First-principles data

K6SbO5Br (F-43m, cubic) by r²SCAN+rVV10 => nearest neighbours (Sb–O) 1.88 Å, nearest neighbours (K–O) 2.57 Å, nearest neighbours (K–Br) 3.84 Å
C10H12N2O2 (P21, monoclinic) by r²SCAN+rVV10 => nearest neighbours (C–H) 1.08 Å, nearest neighbours (C–O) 1.22 Å, nearest neighbours (C–N) 1.34 Å